{"compound": "silanol-terminated SiO2 (α-cristobalite, (101) face) with 4.9 single ≡Si–OH sites per nm²", "system": "Sb atom (in C3H9ClSbSiTe; bonded to Cl and Te, and to O of the surface) of the adsorbed product of the step O-SbCl2* + Te(SiMe3)2 → O-SbCl(Te(SiMe3))* + SiMe3Cl (earlier: SbCl3 binds at O-H and loses Cl as HCl), surface coverage 0.61 nm⁻²", "method": "r²SCAN on r²SCAN+rVV10 geometries", "remark": "the product may have lower forms", "Bader charge of Sb (ground state) [e]": 1.51}
{"compound": "cubic ordered Mg0.25Zn0.75Se", "space_group": "P-43m", "system": "Re incorporated on the Mg sublattice, ordered alloy", "method": "HSE06 hybrid DFT", "remark": "spin-orbit coupling matters here, and is left out; less sure for a partly filled d or f shell; a charge may not be stable; the host's gap may be too narrow", "transition level above valence band (+3/+2) [eV]": 0.14, "transition level below conduction band (+3/+2) [eV]": 2.49}
{"compound": "amorphous InGaZnO_x (In/Ga/Zn molar ratio 1/1/2)", "system": "O vacancy with one H 3.4 Å away (charge 0; as H on metal; the missing O was bonded to 2 Ga and 1 Zn; the metals nearest to the vacant site are Ga at 1.3 Å, Ga at 2.0 Å, Zn at 2.6 Å, Zn at 3.1 Å and Zn at 3.4 Å)", "method": "HSE06 on r²SCAN geometries", "remark": "not checked against measurements; a learned potential made the glass; this form is never the stable one in HSE06", "standard deviation of the whole ESR pattern from In, Ga and H hyperfine splittings [mT]": 47.5, "standard deviation of the whole ESR pattern from In, Ga and H hyperfine splittings (without the nucleus that adds most) [mT]": 19.4, "participation ratio of the spin (as a share of a cell of about 160 atoms)": 0.046}
{"compound": "m-Hf0.5Zr0.5O2 (-111) slab in vacuum (P21/c, 6 cation layers)", "system": "Hf and Zr in alternate planes, 2×1 cell, bare, doped with 2 La for Hf and 1 O vacancy per 88 Å² cell, dopants in the outermost cation layer", "method": "one-shot HSE06 on r²SCAN+rVV10 orbitals and geometries", "remark": "not checked against measurements; the k-mesh can miss a band edge", "ionisation energy (face near the dopants) [eV]": 6.76, "ionisation energy (far face) [eV]": 7.59, "electron affinity (face near the dopants) [eV]": 1.61, "electron affinity (far face) [eV]": 2.44, "calculated band gap (counting any surface states) [eV]": 5.2}
{"compound": "C diffusion in the Cu bulk", "method": "rev-vdW-DF2", "remark": "the same calculation in r2SCAN missed its lab check", "activation energy including any defect formation [eV]": 1.08}
{"compound": "clean GaN(10-10) slab", "system": "C atom (in CH3AlCl; bonded to 3 H and Al) of reacted AlMe2Cl (split into CH3AlCl (on Ga and N) and CH3 (on Ga)), surface coverage 1.01 nm⁻²", "method": "r²SCAN ΔSCF on r²SCAN+rVV10 geometries", "remark": "its lab check passed, but had no case like this; other products may be lower", "core-level C 1s binding energy (from the vacuum level of the adsorbate-free surface, calibrated to one measured line) [eV]": 288.41}
{"compound": "monoclinic ZnGaInO4", "space_group": "P2/m", "system": "Zn vacancy paired with Al incorporated on the Zn sublattice, cation-ordered structure, total magnetic moment 1 μB for q = +2 and 0 μB for q = +1", "method": "DD-r²SCAN", "remark": "one charge is never the lowest (negative U); such values missed their lab check", "emission width at 0 K (electron capture at charge +2) [eV]": 0.59}
{"compound": "zinc-blende GaAs", "space_group": "F-43m", "system": "Zn on Ga's site next to a vacancy of Ga, net spin 0 μB at charge -2 and 1 μB at charge -3", "method": "HSE06 hybrid DFT", "remark": "the same atoms are lower as another defect; the spin is unsure; a lower electronic state was found; the pair isn't bound at some charges; one vibration describes it poorly; such values missed their lab check", "Huang Rhys factor (charge -2, from the geometry of charge -3)": 18, "effective phonon energy (charge -2, along the -2/-3 configuration coordinate) [meV]": 12, "Huang Rhys factor (charge -3, from the geometry of charge -2)": 62, "effective phonon energy (charge -3, along the -2/-3 configuration coordinate) [meV]": 14}
{"compound": "gas-phase dissociative ionization e⁻ + CoEt(CO)4 → CoEt(CO)3 + CO⁺ + 2 e⁻", "method": "r²SCAN-D4//ωB97X-D3(BJ)", "remark": "not checked against measurements", "thermochemical threshold energy at 0 K [eV]": 14.99}
{"compound": "HfSiO4", "space_group": "I41/amd", "system": "interstitial Ge, in the lowest form on its migration path", "method": "HSE06 hybrid DFT", "remark": "depends on the cell's size; a rival form or path lies close; not checked against measurements", "lowest principal value of the elastic dipole (positive if it expands the crystal) (charge +4, Fermi level at the valence band top) [eV]": 20.3, "middle principal value of the elastic dipole (positive if it expands the crystal) (charge +4, Fermi level at the valence band top) [eV]": 23.5, "highest principal value of the elastic dipole (positive if it expands the crystal) (charge +4, Fermi level at the valence band top) [eV]": 29.5}
{"compound": "interstitial Cu inside the layer in free-standing monolayer 1T-PtSe2", "method": "r²SCAN+rVV10 + spin-orbit coupling", "remark": "the same atoms are lower as another defect; such values missed their lab check", "transition level above valence band (+1/0) [eV]": -0.11, "transition level below conduction band (+1/0) [eV]": 1.50, "transition level relative to the vacuum level (+1/0) [eV]": -5.86, "transition level above valence band (0/-1) [eV]": 0.84, "transition level below conduction band (0/-1) [eV]": 0.55, "transition level relative to the vacuum level (0/-1) [eV]": -4.91}
{"compound": "beta-Ga2O3", "system": "Zn incorporated on the Ga sublattice paired with Si incorporated on the Ga sublattice, charge 0, at a 4-fold site of Ga, C1 symmetry, local vibrational mode: the 3rd highest of 4, mainly a stretch of O-Si", "method": "HSE06 at r²SCAN's lattice", "remark": "its lab check passed, but had no case like this; may lie within the host's longitudinal optical band", "harmonic wavenumber [cm-1]": 865}
{"compound": "diffusion of the interstitial Al along the (11-21) twin boundary in WC-type TaN", "method": "RPBE", "remark": "not checked against measurements; some host atoms leave their sites in the lowest form; may depend on the cell's width", "migration barrier (along [1-100]) [eV]": 2.56, "migration barrier in the easiest direction minus the bulk's [eV]": 0.30, "migration barrier in the easiest direction minus the bulk's, plus the segregation energy [eV]": -5.61}
{"compound": "trigonal Nb2N", "space_group": "P-31m", "system": "tantalum impurity atoms dissolved, rich limits from the elemental reference phases or the onset of spontaneous vacancy formation, neglecting secondary compound phases", "method": "optB86b-vdW on r²SCAN geometries", "remark": "not checked against measurements; a lower, disordered structure isn't counted; this route is in doubt", "equilibrium activation energy of diffusion as an interstitial, from its most stable site (Nb-rich) [eV]": 8.34, "equilibrium activation energy of diffusion as an interstitial, from its most stable site (N-rich) [eV]": 9.91}
{"compound": "amorphous Ga-Zn oxide (Ga:Zn = 5:1)", "system": "O atom (bonded to 3 Ga; 3.28 Å from the defect) at interstitial H (charge -1; as a hydroxyl; nearest metals Zn at 2.5 Å, Ga at 2.5 Å, Ga at 2.5 Å, Ga at 2.6 Å and Ga at 2.8 Å)", "method": "r2SCAN meta-GGA", "remark": "not checked against measurements; a learned potential made the glass; metals trap two of the electrons; includes a lasting rearrangement of the glass; without the cell's charged background, about 0.2 eV higher per unit of positive charge; with the core hole its sign may differ", "initial-state O 1s binding-energy shift (relative to its element's mean in the defect-free film) [eV]": -0.08, "initial-state O 1s binding-energy shift (relative to the same atom without the defect) [eV]": 0.12}
{"compound": "H3PO4 attack on Si(OH)3-OH in water with cleavage of the Si-O bond", "system": "with 1 more explicit water and 1 M etchant, adduct-forming associative path", "method": "r²SCAN-D4/SMD//B3LYP-D4", "remark": "this method missed its lab check; the change with temperature is unreliable", "log10 of the Eyring rate per bond in s⁻¹ (80 °C, 1 mol/L of etchant)": 4.3, "log10 of the Eyring rate per bond in s⁻¹ (160 °C, 1 mol/L of etchant)": 3.9}